- amorphous mixed oxide of indium, gallium and zinc in the atomic proportions 2:2:1, O atom (bonded to 2 In and 1 Ga at 1.90 to 2.15 Å), defect-free, quenched sample 2: r2SCAN meta-GGA (remark: such values missed their lab check; a learned potential made the glass) nuclear quadrupole coupling constant C_Q of ¹⁷O 4.70 MHz, asymmetry parameter of the nuclear quadrupole interaction 0.26
- Ir(111)-(2×2) with 0.25 ML of O in fcc sites, Si atom (in ClHSi; bonded to H and Cl, and to O and Ir of the surface) of reacted SiH2Cl2 (split into ClHSi (on Ir and O), OH (with O from the slab, with no bond to the surface) and Cl (on Ir)), coverage 0.98 per nm²: r2SCAN+rVV10 (remark: other products may be lower) bond length d(Si-H) 1.48 Å, bond length d(Si-Cl) 2.21 Å, Si–O bond length to the surface 1.64 Å, Si–Ir bond length to the surface 2.32 Å, height z (z = 0 at the top heavy atom of the adsorbate-free surface) 1.1 Å
- AsH3 adsorbed on 4H-SiC(0001) with monolayer H termination of the top Si atoms, coverage 1.02 per nm², intact: RPBE-D3//r2SCAN+rVV10 (remark: not checked against measurements) adsorption energy, defined as E(adsorbate/surface) − E(surface) − E(free adsorbate) -0.16 eV
- the reaction WH2Cp2* → WHCp2* + H* on W(110): RPBE//rev-vdW-DF2 (remark: this method puts whole depositions too far uphill) ΔE of reaction with adsorbates at infinite separation -0.23 eV
- the gas-phase oxidative addition Pt(CH3)2(cod) + SiH2Cl2 → PtH(SiHCl2)(CH3)2(cod), cod: 1,5-cyclooctadiene: ωB97X-D3(BJ) Si···H separation in the product after cleavage of this bond 2.69 Å, Mayer bond order (MBO) of the cleaved Si–H bond in the product 0.06, product Pt-Si bond length (bond formed by the reaction) 2.27 Å, Mayer bond order of the new Pt-Si bond in the product 0.88, product Pt-H bond length (bond formed by the reaction) 1.61 Å, Mayer bond order of the new Pt-H bond in the product 0.73
- amorphous In-Ga-Zn oxide (In:Ga:Zn = 1:3:6), O atom (bonded to 3 Zn; 3.63 Å from the defect) at an O vacancy (charge 0; the missing O was bonded to 1 Ga and 3 Zn; nearest metals Zn at 1.4 Å, Zn at 1.6 Å, Zn at 2.0 Å, Ga at 2.5 Å and Zn at 2.9 Å): LAK on r2SCAN geometries (remark: such values missed their lab check; a learned potential made the glass) nuclear quadrupole coupling constant C_Q of ¹⁷O 3.77 MHz
- (101) surface of α-cristobalite SiO2 with a single-silanol density of 4.9 nm⁻², O atom (in C7H9O2Si; bonded to C and Si; accepting an H bond from O) of the adsorbed product of the step O-SiPh(OMe)2* + H2O → O-SiPh(OH)(OMe)* + MeOH (earlier: SiPh(OMe)3 binds at O-H and loses OMe as MeOH), coverage 0.61 per nm²: r2SCAN ΔSCF on r2SCAN+rVV10 geometries (remark: its lab check passed, but had no case like this; the product may have lower forms) EB(O 1s) (adsorbate-free surface E_vac = 0, calibrated to one experimental line) 538.00 eV, ΔBE(O 1s) vs. the substrate peak 0.03 eV, O 1s core-level shift excluding final-state screening, relative to the same line of the substrate 0.06 eV, final-state relaxation term in BE(O 1s) − BE(substrate O 1s) -0.03 eV
- β-ZrF4(-111), ligand transfer F* + Sn(acac)2 → acac* + SnF(acac), which hands acac to a top Zr atom (originally bonded to 6 F), 1.80 nm² cell: r2SCAN+rVV10 ΔZPE of reaction (separated reactants → separated products) 0.00 eV
- S at the Σ3 (112)[1-10] symmetric tilt grain boundary in fcc Cu, one solute atom per 0.63 nm²: DFT (PBEsol) (remark: the same calculation in r2SCAN missed its lab check) lowest segregation energy, referenced to a substitutional site in bulk Cu (negative values favour segregation) -0.41 eV
- Co(0001) (clean surface), O atom (in ClMoO2; bonded to Mo, and to 3 Co of the surface) of reacted MoO2Cl2 (split into ClMoO2 (on Co) and Cl (on Co)), coverage 1.19 per nm²: r2SCAN ΔSCF on r2SCAN+rVV10 geometries (remark: its lab check passed, but had no case like this; other products may be lower) oxygen 1s electron binding energy below the Fermi level after calibration against a single experimental peak 530.43 eV
- Si-N bond-breaking step in wet etching of hydrogen-rich nitride or polysilazane by water alone (cluster model SiH(NH2)2-NHSiH3), 3 further explicit waters, in pure water, associative path: ωB97M-V/C-PCM//B3LYP-D4 (remark: this method missed its lab check) complexation free energy at 25 °C (reactant complex minus separated reactants) 22.6 kJ/mol, G_rel of the 1st TS (forming Si–O bond, 25 °C, zero at separated reactants) 78.2 kJ/mol, free energy of intermediate 1 (adduct) at 25 °C with respect to the separated reactants -7.6 kJ/mol, ΔG(separated reactants → TS2) at 25 °C (H transfer) 31.7 kJ/mol, relative Gibbs energy of the adduct INT2 (25 °C, separated reactants as zero) 29.2 kJ/mol, Int3 adduct free energy vs. free reactants (25 °C) 22.5 kJ/mol
- clean Si(001) 2×1, reaction SiH3Cl(g) → SiH2Cl* + H* (dissociative adsorption) at the two atoms of one dimer (bare Si and bare Si), 2.36 nm² cell: HSE06-D3(BJ)//r2SCAN+rVV10 (remark: r2SCAN+rVV10 missed its lab check on barriers) ΔE‡ (from the adsorbed state) 0.14 eV, transition-state energy relative to the separated reactants -0.46 eV, Ea,rev 1.99 eV
- Si2H6 on Ta-ended bare θ-TaN(0001), coverage 1.12 per nm², intact: rev-vdW-DF2 (remark: partly dissociated, with a bond stretched by over 18%; the surface is metastable, as it has a lower form; at best metastable, as a reacted form is lower in r2SCAN+rVV10) shortest Si(adsorbate)-Ta(surface) bond length 2.57 Å
- alpha-Al2O3 (R-3c), C on the O site complexed with Ga on the Al site (C_O–Ga_Al), charge -2: r2SCAN meta-GGA (remark: such values missed their lab check, which had only other elements) ΔEB(Al 2p) w.r.t. perfect bulk (initial-state approx., 1 atom, 0.9 Å from defect center) -1.24 eV, ΔEB(Al 2p) w.r.t. perfect bulk (initial-state approx., 1 atom, 2.2 Å from defect center) -1.46 eV, ΔEB(Al 2p) w.r.t. perfect bulk (initial-state approx., 1 atom, 2.6 Å from defect center) -1.38 eV, ΔEB(Al 2p) w.r.t. perfect bulk (initial-state approx., 1 atom, 3.3 Å from defect center) -1.11 eV, ΔEB(Al 2p) w.r.t. perfect bulk (initial-state approx., 1 atom, 4.2 Å from defect center) -1.39 eV
- oxygen vacancy, amorphous InGaZnO4, 3 K/ps cooling, 168-atom sample no. 8: HISS (remark: a learned potential made the glass; not checked against measurements; corrected for the glass's own relaxation) long-range diffusion barrier relative to the most stable site, q = +2 1.82 eV
- adsorbed CH2OH on Si–Ti-terminated C54-TiSi2(131) (lattice constants ordered a < b < c): optB88-vdW//rev-vdW-DF2 (remark: the same calculation in rev-vdW-DF2 missed its lab check) formation energy w.r.t. CH4(g) + H2O(g) + H2(g) 0.39 eV
- decomposition of adsorbed COH to adsorbed OH and adsorbed atomic carbon on Ni/Si-terminated NiSi(111): harmonic transition-state theory on optB88-vdW//rev-vdW-DF2 (remark: the same calculation in rev-vdW-DF2 missed its lab check on barriers) 200 °C forward rate constant, log10(k/s⁻¹) 9.8, 300 °C forward rate constant, log10(k/s⁻¹) 10.3, 400 °C forward rate constant, log10(k/s⁻¹) 10.6
- (0001) face of wurtzite-structure ZnO after hydroxylation, carrying 5.6 OH bridges per nm², surface Zn atom (bonded to 3 O, and to O of the adsorbate; 1.4 Å below the adsorbate-free surface's top heavy atom; one of 2 alike) beside reacted acetylacetone (enol) (split into C5H7O2 (on Zn) and H (on O)), coverage 0.92 per nm²: PBEsol ΔSCF on r2SCAN+rVV10 geometries (remark: the slab has an unscreened polarization field; the slab's own field lowers the top's lines by roughly 0.2 eV against the substrate's; its calibration, in a metal, may not carry over; other products may be lower) EB(Zn 2p3/2) (adsorbate-free surface E_vac = 0, calibrated to one experimental line) 1024.22 eV
- H2* dissociation to 2 H* on CH2CHCHCH2/Ru(0001) at a coverage of 2.0 CH2CHCHCH2/nm², 1.02 nm² cell: r2SCAN+rVV10//rev-vdW-DF2 (remark: the same calculation in rev-vdW-DF2 missed its lab check on clean surfaces' barriers) reverse reaction barrier with respect to separately adsorbed products 0.80 eV, transition-state energy referenced to the vapour-phase reactant -0.51 eV, difference in gas-referenced transition-state energy between the covered and clean surfaces (covered − clean) 0.16 eV
- surface step NH3* + Cl* → NH2* + HCl* on the (111) face of rhodium: RPBE//rev-vdW-DF2 (remark: not checked against measurements) ΔE of reaction with adsorbates at infinite separation 1.58 eV
- NiAl (Pm-3m), W solute, rich limits set by the pure elements or spontaneous vacancies, ignoring other compounds: PBEsol on r2SCAN geometries (remark: the same calculation in r2SCAN missed its lab check; this route is in doubt) activation energy for Ni-vacancy-mediated diffusion at equilibrium under Ni-rich conditions, referenced to the most stable site 5.38 eV, Q (V_Ni mechanism, equilibrium, Al-rich, from the most stable site) 2.57 eV
- short-circuited Ru(0001)/Pca2_1-Hf0.5Zr0.5O2(111)/Ru(0001) heterostructure, 6 cation planes thick, ordered alloy, hcp Ru strained to fit the film, abrupt single-domain model, polarization counted from cubic fluorite, with 1/2 O removed for each outermost cation at its top interface, polarized away from the top interface: TASK on r2SCAN+rVV10 geometries (remark: the same calculation in HSE06 missed its lab check) Schottky barrier for electrons ΦBn (P away from the contact) 1.95 eV, electron SBH at the interface on the head side of the polarization vector 2.37 eV, hole injection barrier at the electrode from which the polarization points away 3.36 eV, p-type Schottky barrier with polarisation pointing towards the interface 2.93 eV
- F on O's site in amorphous Ga-Zn oxide (Ga:Zn = 2:1), at an O site originally bonded to Ga at 1.81 Å, Ga at 1.88 Å, Zn at 1.99 Å: HISS (remark: a learned potential made the glass; not checked against measurements; one site in one model) ΔE_rxn of O vacancy filling (½F2 reference, charge 0 → +1, EF = EC, negative when favored) -3.54 eV, ΔE_rxn of O vacancy filling (½F2 reference, charge +2 → +1, EF = EC, negative when favored) -4.35 eV
- gas-phase reaction GeBr4 + HF → GeFBr3 + HBr: ωB97M-V//PBE0-D3(BJ) (remark: not checked against measurements; the barrier from the reactants' complex may be much higher) single-step enthalpy barrier at 298 K from separated reactants 117.4 kJ/mol, single-step Gibbs energy of the transition state relative to separated reactants at 298 K and 1 bar 156 kJ/mol, single-step Gibbs energy of the transition state relative to separated reactants at 500 K and 1 bar 182 kJ/mol, single-step Gibbs energy of the transition state relative to separated reactants at 700 K and 1 bar 209 kJ/mol
- AlCpCl adsorbed on Al-terminated RuAl(100): rev-vdW-DF2 shortest adsorbate-to-substrate Al–Ru bond distance 2.38 Å, shortest Al_ads–Al_surf distance 2.77 Å, shortest adsorbate-to-substrate Cl–Al bond distance 2.46 Å, longest C–C bond in the adsorbed species 1.46 Å, maximum Al–C bond distance in the adsorbate 2.19 Å, Al–Cl bond length in the adsorbate 2.33 Å
- one Ni atom on free-standing monolayer 1H-WSe2 with O in place of one Se of the upper face: HSE06+rVV10 on r2SCAN+rVV10 geometries (remark: the same calculation in r2SCAN+rVV10 missed its lab check) energy of the transition state for crossing the sheet, with the free atom as zero 0.65 eV, transition-state energy of through-layer migration, adatom on the pristine layer as reference 2.43 eV
- one tantalum atom on an unsupported 1T-PtS2 monolayer with two sulfur vacancies, one on each side, at the closest possible distance: r2SCAN+rVV10 (remark: this method missed its lab check; the empty opening is metastable; a lower state that displaces an atom of the sheet isn't counted) binding energy at the global-minimum site with respect to the free atom, positive if bound 8.58 eV, energy at the most stable site relative to bulk Ta -0.28 eV
- P21/m AuAl(010) roughened by 0.5 monolayer of its own atoms on random lattice sites, mean of 2 samples, 160 Å² surface cell, cell with β = 92°: PBEsol + SOC + Boltzmann transport (remark: the same calculation in r2SCAN missed its lab check on pure metals; a wider cell would probably scatter more) 1 − p, with p the Fuchs specularity parameter (0 for specular reflection) 0.703, one surface's contribution to (ρ − ρ0)d in a thick film, averaged over all current directions 14.74 μΩ cm nm, resistivity increase due to surface scattering times film thickness, per surface, for thick films carrying current along [100] 18.77 μΩ cm nm, added resistivity times thickness per surface of a thick film (current perpendicular to [100]) 10.71 μΩ cm nm
- an isolated pair of neutral H and P atoms, lowest electronic state found: scalar-relativistic r2SCAN highest occupied molecular orbital energy at a separation of 1.2 Å -6.59 eV
- a-HfO2 with a surface OH coverage of 6.7 per nm², HfCl4 adsorbed on a full inhibitor layer of butylphosphonic acid (bound by BuPO3H2 + OH* → PC4H10O3* + H2O; 3.3 per nm²), less one molecule per cell,, 1.19 nm² cell: transition-state theory on rev-vdW-DF2//r2SCAN+rVV10 (remark: not checked against measurements; one patch of a glass that a learned potential made; with estimated vibrations) activation energy for molecular desorption from the Arrhenius equation at 250 °C 1.50 eV, log10 k_des (k_des in s⁻¹) for desorption of the intact molecule at 150 °C 0.3, log10 k_des (k_des in s⁻¹) for desorption of the intact molecule at 250 °C 3.8, log10 k_des (k_des in s⁻¹) for desorption of the intact molecule at 350 °C 6.1
- gas-phase dissociative ionization e⁻ + SnH3(SiMe3) → SnH3⁺ + SiMe3 + 2 e⁻: PBE0-D3(BJ)//ωB97X-D3(BJ) (remark: not checked against measurements) thermochemical threshold Eth(0 K) 10.51 eV
- Pca2₁ Hf0.5Zr0.5O2 with 3.12% Ba on cation sites, compensated by vacancies on 1.56% of O sites, (111) film at +3% biaxial strain, one quasi-random Zr16Hf15BaO63 cell, single domain, axis 1 the long one and 3 along the polarization as counted from fluorite: r2SCAN meta-GGA (remark: not checked against measurements) e31 -5.70 C/m2, e32 -3.22 C/m2, e15 -0.78 C/m2, e24 0.39 C/m2